Computed values

| Compound | Space group | System | Theory | Remark | Result |
|---|---|---|---|---|---|
| Co8Sn | I4/mmm | - | DFT-PBEsol | - | vt (polycrystal) 3.111 km/s; θD^el 461.2 K |
| Zn2GeSiSb4 | I-4 | - | PET-OMAD-S+D3(BJ) (machine-learned potential) | - | shear modulus (VRH average) 27.55 GPa; Hill Young's modulus EH 71.25 GPa; elastic tensor component C11 81.20 GPa; elastic tensor component C12 45.73 GPa; elastic tensor component C13 45.72 GPa; elastic tensor component C33 80.05 GPa |
| In2Ga2As3Sb | R3m | - | DFT-PBEsol | - | K0 57 GPa |
| CsGaAsH | P3m1 | in the unit cell of CsGaPH | M06 | - | calculated minimum vertical band gap 2.566 eV |
| W2O2IBr3 | P1 | - | DFT-r2SCAN | - | mean density of states in a window of roughly ±0.2 eV centred on EF 0.269 states/eV per atom |
| YNiHgSi2 | I-4m2 | - | SCAN | - | calculated band gap 0.00 eV |
| MgHgS2 | P-4m2 | - | DFT-r2SCAN | - | mean atomic volume 24.3 A^3/atom |
| PtCoO₂ delafossite | - | (0001) plane strained biaxially by -1.2% | v2-sregTM | doubtful: the average over energy may be far from the value at the Fermi level itself, and can even change the other way | mean density of states in a window of roughly ±0.2 eV centred on EF 0.152 states/eV per atom |
| ZrPtZn | Cmcm | - | vdW-DF2 | - | mean density of states in a window of roughly ±0.2 eV centred on EF 0.558 states/eV per atom |
| TlScTe₂ | R3m | - | DFT (LDA) | - | K0 43 GPa |
| TiZrB4 | P6/mmm | - | LAK | - | mean atomic volume 9.6 A^3/atom |
| Lu₂HfO₅ | C2/c | - | HLE16 | - | direction-averaged optical dielectric constant 3.639; zero-frequency electronic refractive index (directional average) 1.908 |